Simulation summary

Calculations on FeYC2 [Amm2] with PBEsol (remark: doubtful) yield a magnetization M of 0.19 μB/atom. Calculations on BaSr2MgSb2O [I4mm] with r2SCAN yield a cell volume per atom of 30.4 Å³/atom. With r2SCAN+D3(BJ)-ATM, we obtain for Ba2Si3O8 [P21] (-0.75% biaxial strain in the (001) plane) (remark: without LO-TO splitting) a highest phonon wavenumber at q = 0 (without LO–TO splitting) of 1168 cm^-1. With MACE-MPA-0 (machine-learned potential), we obtain for GdCoSn2 [Cmmm] a heat of formation of -0.42 eV per atom. Calculations on Mn8Ge [I4/mmm] with PBEsol yield a heat of formation of -0.06 eV per atom. Calculations on ordered Ta0.5Nb0.5S2 [P-3m1] (+2% (0001) biaxial strain) with r2SCAN yield a DOS near E_F (about ±0.4 eV) of 0.681 states/eV per atom. Calculations on Hf2OsAl3 [P63/mmc] with MACE-MPA-0 (machine-learned potential) yield a C44 of 97.44 GPa, a ν_H of 0.312, a polycrystalline longitudinal sound velocity of 5.067 km s⁻¹, an aggregate shear-wave velocity V_S of 2.649 km s⁻¹ and an elastic Debye temperature θ_D of 344.3 K. With PBEsol, we obtain for PtCsF6 [R-3m] (ε_[1-100] = -3%, uniaxial) a cell volume per atom of 17.9 Å³/atom. Calculations on ZnAu3Y4 [P4/mmm] with PET-OMAD-S (machine-learned potential) yield a cell volume per atom of 22.2 Å³/atom. Calculations on Au2RbPSe4 [I222] (+0.75% (001) biaxial strain) with r2SCAN+SOC yield a harmonic average of the effective mass of holes over crystal directions of 0.675 m0, an energy relative to the unstrained structure of 0.479 meV per atom and an avg. in-plane stress (+ = tension) of 0.343 GPa. With MACE-MPA-0 (machine-learned potential), we obtain for SnCdBeGeP4 [I-4] a heat of formation of -0.14 eV per atom. With PBEsol, we obtain for Zn2BaCs2Se4 [C2/m] (remark: without LO-TO splitting) a highest phonon wavenumber at q = 0 (without LO–TO splitting) of 229 cm^-1.